Simulation summary

- amorphous SiO2 with 4.1 OH per nm², Br atom (in Br2Sn; bonded to Sn; one of 2 alike) of the adsorbed product of the step O-H* + O-SnBr3* → (O)2SnBr2* + HBr (earlier: SnBr4 binds at O-H and loses Br as HBr), coverage 0.69 per nm²: r2SCAN+rVV10 (remark: one small patch, and a learned potential made the glass; the surface is metastable, as it has a lower form; the product may have lower forms) d(Br–Sn) 2.43 angstrom, height relative to the topmost heavy atom of the surface before adsorption 2.5 angstrom